First-principles data

crystal, system, theory, remark, result
N-on-O substitutional defect near the amorphous Al2O3/amorphous InGaZnO4 heterointerface, 0.2 Å into the a-InGaZnO4 from interface 1, HISS, one site in one model; shallow levels aren't counted; includes a wider rearrangement of the stack; its depth differs with its charge, stable charge state q at EF = EV (amorphous InGaZnO4) 7 e
"near-interfacial V_O defect with one Se atom added, a-SiO2 on a-InGaZnO4", 1.3 Å into the a-InGaZnO4 from interface 1, r2SCAN, one site in one model; shallow levels aren't counted; includes a wider rearrangement of the stack, stable charge state q at EF = EV (amorphous InGaZnO4) 4 e; stable defect charge for the Fermi level at the bottom of the conduction band of amorphous InGaZnO4 0.00 e